Computed values

crystal, case, theory, remark, result
V_O + N near the interface of a-ZrO₂ on a-SiO₂, 0.3 Å into the a-ZrO₂ from interface 1, HSE06, one site in one model; the glass itself may hold the carrier; the passivant doesn't stay bonded at the defect; the defect moves or rebonds away from this site; includes a wider rearrangement of the stack; an unsure charge correction; this method missed its lab check, (+5/+3) charge transition level above the VBM of amorphous ZrO₂ 0.82 eV
aluminum on the zirconium site near the interface of a-ZrO₂ on a-Al₂O₃, "2.7 Å from interface 1 in a-ZrO₂, coordinated by 8 O", TASK, one site in one model; a metastable level in HSE06; includes a wider rearrangement of the stack; involves a charge at which the stack's own anions bond to each other; the same calculation in HSE06 missed its lab check, (+1/0) charge transition level above the VBM of amorphous ZrO₂ 0.86 eV